Calculated properties

Cd2PbSe3 (space group I-4m2, #119)
functional: DFT (PBEsol)
average electron effective mass: 0.25 m₀

Co3Ni2Pd (space group P-3m1, #164)
functional: SevenNet-l3i5 (machine-learned potential)
minimum optical phonon frequency ω_min at the Γ point (imaginary modes negative): 63.50 cm⁻¹

ZnHg4S5 (space group I-4m2, #119)
functional: Stillinger-Weber (force field)
bulk elastic modulus: 72 GPa

CdZnTe2 (space group P3m1, #156), external pressure of 6 GPa
functional: bond-order (force field)
remark: without LO-TO splitting
top zone-centre optical mode: 255 cm⁻¹

Hg2ZnS2Se (space group P3m1, #156), keeping the Cd2ZnS2Se lattice
functional: PET-OMAD-S (machine-learned potential)
VRH shear modulus G: 17.64 GPa
VRH Young's modulus: 48.33 GPa
C11: 84.54 GPa
C12: 45.80 GPa
C13: 47.86 GPa
C33: 112.3 GPa

CdSiAs2 (space group P3m1, #156)
functional: r2SCAN meta-GGA
density of states N(E) averaged over approximately EF ± 0.2 eV: 0.336 states/eV per atom
mean Fermi velocity ⟨vF⟩: 3.790 10⁵ m/s

GaAlAs2 (space group Cm, #8)
functional: PBE0@PBE
computed minimum direct band gap: 2.232 eV

La2NiSiS6 (space group P4/mmm, #123)
functional: DFT (PBE)
remark: doubtful: it includes the strain energy of another functional's geometry
formation enthalpy: -1.2 eV atom⁻¹